Computed values

r2SCAN predicts that BaPd4P2 in No. 65 has an ε″ (interband, 0.5 eV) of 54, an ε″ (interband, 0.75 eV) of 31, an ε″ (interband, 1 eV) of 24, an ε″ (interband, 1.25 eV) of 16, an ε″ (interband, 1.5 eV) of 12 and an ε″ (interband, 2 eV) of 12. r2SCAN predicts that Pd4Ag3Al in I4/mmm has a n(Pd 4d) per atom summed over filled states of 9.5, a centre of gravity of the occupied Pd 4d states with respect to the Fermi energy of -2.59 eV, a n(Ag 4d) per atom summed over filled states of 9.8, a centre of gravity of the occupied Ag 4d states with respect to the Fermi energy of -4.49 eV, a n(Al 3p) per atom summed over filled states of 2.0 and a centre of gravity of the occupied Al 3p states with respect to the Fermi energy of -3.99 eV. r2SCAN predicts that Y2Pd3 in Immm has an ε″ (interband, 3 eV) of 11 and an ε″ (interband, 5 eV) of 7.9. r2SCAN gives Fe2Pt8Zn in No. 12 a n(Fe 3d) per atom summed over filled states of 6.4, a centre of gravity of the occupied Fe 3d states with respect to the Fermi energy of -3.90 eV, a n(Pt 5d) per atom summed over filled states of 9.0, a centre of gravity of the occupied Pt 5d states with respect to the Fermi energy of -3.50 eV, a n(Zn 3d) per atom summed over filled states of 10 and a centre of gravity of the occupied Zn 3d states with respect to the Fermi energy of -7.30 eV.